Nb(110) on C-ended Ti3AlC(111) (antiperovskite structure) by r²SCAN+rVV10 → separation work 5.01 J/m^2, work of adhesion Wad (at most 2γ_metal) 4.96 J/m^2, contact angle 0 °, interfacial distance 1.24 Å
Im-3m Na(111) on Pnma CoB(001), fit 2 by r²SCAN+rVV10 → ideal work of separation (W_sep) 1.74 J/m^2, minimum distance across the interface d_min 2.46 Å, Φ(Na) − Φ(CoB) -2.24 eV
orthorhombic CaB2O4 (001) on top of cubic BAs (110) by r²SCAN+rVV10 → ideal work of separation (W_sep) 0.428 J/m^2, minimum distance across the interface d_min 1.50 Å, interface dipole potential step ΔV -1.74 eV
monolayer MoTe2 on Ru(11-20) by r²SCAN+rVV10 with HSE06 band edges (remark: this method failed a lab check: a barrier's change between two contacts, against spectra) → n-type barrier height 0.719 eV, p-type barrier height 0.657 eV
rhombohedral RbLuSe2 (10-14) on a tetragonal CuGaS2 (110) substrate by r²SCAN+rVV10 with HSE06 band edges → valence band discontinuity ΔEv (positive if higher in RbLuSe2) 0.454 eV, conduction band discontinuity ΔEc (positive if higher in RbLuSe2) 0.925 eV
P63/mmc Sc2O2S(0001) on Fm-3m Rb2Se(111) by r²SCAN+rVV10 → ideal work of separation (W_sep) 0.325 J/m^2, minimum distance across the interface d_min 2.71 Å, interface dipole potential step ΔV 2.02 eV
cubic BaF2 (111) on top of rhombohedral RbPrSe2 (0001) by r²SCAN+rVV10 → ideal work of separation (W_sep) 0.269 J/m^2, minimum distance across the interface d_min 2.97 Å, interface dipole potential step ΔV 1.10 eV
body-centered tetragonal In (101) on top of cubic LaSn3 (111) by r²SCAN+rVV10 → ideal work of separation (W_sep) 1.10 J/m^2, minimum distance across the interface d_min 3.24 Å, Φ(In) − Φ(LaSn3) 0.230 eV
amorphous SiO2/HfO2 interface modified by an oxide layer of 75 at.% Y and 25 at.% Sn on a cation basis by r²SCAN (remark: a learned potential made the glass) → ΔVt -0.248 V, thickness increase 2.62 Å, energy per cation relative to the crystalline oxide 0.153 eV
β-Al1.25In0.25Ga0.5O3/β-Ga2O3 heterojunction, (−201) orientation, at the in-plane lattice constant of β-AlGaO3 by a dielectric-dependent hybrid + SOC → conduction band discontinuity ΔEc (positive if higher in β-Ga2O3) -0.734 eV, computed bandgap of β-Al1.25In0.25Ga0.5O3 6.07 eV, computed bandgap of β-Ga2O3 5.24 eV
orthorhombic AlGaN2 (110) [wurtzite (10-10)] on top of cuprite Cu2O (111), coincidence cell 2 by r²SCAN+rVV10 → ideal work of separation (W_sep) 2.51 J/m^2, minimum distance across the interface d_min 1.79 Å, interface dipole potential step ΔV 0.0209 eV
orthorhombic Pd2B (110) on top of rhombohedral Bi2Se3 (0001) by r²SCAN+rVV10 (remark: this method failed a lab check: work of separation) → ideal work of separation (W_sep) 0.919 J/m^2